DFT (PBEsol) run on Li8Au4Ga2AsP [Pm] finished: average nearest-neighbor distance around As (CN = 14) = 2.847 Å, average nearest-neighbor distance around P (CN = 14) = 2.812 Å